DFT results

| Compound | Space group | Case | Theory | Remark | Result |
|---|---|---|---|---|---|
| amorphous GaZnO_x (Ga/Zn = 1/5) | - | O atom (bonded to 2 Ga and 1 Zn; 3.46 Å from the defect) at interstitial H (charge -1; as H on metal; nearest metals Ga at 1.6 Å, Zn at 2.0 Å, Zn at 2.8 Å, Zn at 2.9 Å and Zn at 3.1 Å) | r2SCAN | such values missed their lab check; a learned potential made the glass; usually not the lowest form at this charge; includes a lasting rearrangement of the glass | quadrupole coupling C_Q of ¹⁷O 5.40 MHz; field-gradient asymmetry η 0.52 |
| Li2CdGe | Fm-3m | - | r2SCAN | the lattice has imaginary phonons at 295 K in one or more functionals | lattice constant a 6.383 Å |
| a-TiO2 | - | one H2O molecule, min.-energy site, 1 cell, d(center–nearest atom) = 2.31 Å in pristine glass, min. contact d(H···O) = 1.58 Å | r²SCAN on r²SCAN+rVV10 geometries | not checked against measurements; a learned potential made the glass; for the intact gas, which may also react with the glass | solution energy (from the free gas, negative if bound) -0.54 eV |
| C2H4/IrSi(011), Si-terminated, axes b < a < c | - | - | r²SCAN+rVV10//rev-vdW-DF2 | the same calculation in rev-vdW-DF2 missed its lab check | adsorption energy (negative if bound) -1.43 eV; formation energy (against CH4(g) and H2(g)) 1.18 eV |